Compound & Space group & Case & Theory & Remark & Result \\
\hline
cubic TiAlSnLaO6 & F-43m & -1% uniaxial strain along [111] & SCAN & doubtful & hole eff. mass (directional harmonic avg.) 0.930 mₑ \\
tetragonal Nb2CaBaO6 & P4/mmm & -4.5% biaxial strain in the (001) plane & DFT-PBEsol & - & energy relative to the unstrained structure 79.28 meV/atom; mean in-plane stress (negative in compression) -24.32 GPa \\